Computed values

## CoAl [Pm-3m], under a constant hydrostatic tension of 2 GPa, in tension along [111], other stresses relaxed, stress and strain counted from the hydrostatic state
r2SCAN meta-GGA results
remark: run without spin, though a magnetic state lies lower at the highest stress
length of the most stretched Co–Al bond at 0% tensile strain: 2.450 angstrom
length of the most stretched Co–Al bond at 1% tensile strain: 2.475 angstrom
length of the most stretched Co–Al bond at 2.5% tensile strain: 2.512 angstrom
length of the most stretched Co–Al bond at 5% tensile strain: 2.573 angstrom
length of the most stretched Co–Al bond at 7.5% tensile strain: 2.634 angstrom
length of the most stretched Co–Al bond at 10% tensile strain: 2.695 angstrom